Simulation summary

crystal & space group & system & theory & remark & result \\
\hline
amorphous Si3N4 with surface concentrations [F] = 4.3 nm⁻² and [NH] = 4.3 nm⁻² & - & etch step (*N)2SiF2 + HF(g) + HF(g) → (*N)SiF3 + *NH + HF(g) (HF breaking the Si-N back bond, with a second HF as the proton's relay; once the site has reacted with 1 HF), at the Si atom initially bonded to two F (1.58, 1.58 Å) and two N (1.72, 1.74 Å), 1.72 Å bond cleaved, 1.16 nm² surface cell & r²SCAN+rVV10 & one patch of a glass that a learned potential made; one site of one small amorphous model; the surface is metastable, as it has a lower form & zero-point vibrational energy (ZPVE) correction to the coadsorption energy of the two unreacted molecules 0.15 eV \\
3C-SiC & - & Ta-for-C substitution, q = +3, Ta relaxed into a vacancy–Ta_i-like complex, phonon–electron scattering omitted, n_def = 1 × 10^20 cm^-3 & r²SCAN + T-matrix and Boltzmann transport & this method missed its lab check on dopants that give free carriers; the defect's scattering is probably a little low; may not be converged in the phonon mesh & phonon heat conductivity at a temperature of 200 K 142 W/(m K); phonon heat conductivity at a temperature of 400 K 99.9 W/(m K); phonon heat conductivity at a temperature of 600 K 79.6 W/(m K) \\
one V atom on free-standing monolayer h-BN with a four-atom hole (one N and its three neighbours) whose 6 rim atoms are replaced by O & - & where it lands & r²SCAN+rVV10 & - & Bader charge of V 0.20 e; Hirshfeld magnetic moment of V 4.47 μ_B; total magnetic moment 5 μ_B; shortest vanadium–oxygen distance 2.19 Å \\
Re2N & P6_3/mmc & r2SCAN-optimized geometry & PBEsol + Boltzmann transport with a constant relaxation time & the same calculation in r2SCAN missed its lab check on Hall coefficients for a constant mean free path & ordinary low-field Hall coefficient R_H for B ∥ a at 295 K (negative for electrons) -0.613 ×10⁻¹⁰ m³/C; low-field ordinary Hall coefficient R_H at 295 K for B ∥ c -2.12 ×10⁻¹⁰ m³/C; ordinary Hall effect (OHE) coefficient averaged over orientations at 295 K (weak field, negative for electrons) -1.11 ×10⁻¹⁰ m³/C \\
α-cristobalite SiO2(101) surface with 4.9 single silanol groups per nm² & - & band of the symmetric C-H stretch of CH3 bonded to In (2 modes per cell) at the reacting site after the step O-H* + InMe3 → O-InMe2* + CH4, cell area 1.6 nm² & DFT-PBEsol & not checked against measurements; the product may have lower forms & infrared band strength per cell for out-of-plane polarisation 1.9 km/mol \\
reaction cyclo[CH2CH2CH2CHCH2CH2CHCH]* → cod* + H* on Si-terminated PtSi(011) (axes b < a < c) & - & cod: 1,5-cyclooctadiene & RPBE//rev-vdW-DF2 & - & E_a from the adsorbed reactant 1.80 eV \\
interstitial hydrogen in amorphous gallium zinc oxide (Ga:Zn = 1:2) & - & in charge state -1, bonded as H–O(Ga)2 with O–Ga distances 1.94, 1.99 Å, next O 2.0 Å from H & DFT (r2SCAN) & a learned potential made the glass; this method's wavenumbers just missed their lab check & harmonic vibrational frequency of the O-H stretch 3562 cm⁻¹; d(O–H) 0.974 Å; Bader charge of H 0.59 e \\
WC & P-6m2 & WC-type phase, stretched in the [10-10] direction under uniaxial stress conditions & DFT-PBEsol & not checked against measurements & ε_eng at peak tensile stress 22.5 % \\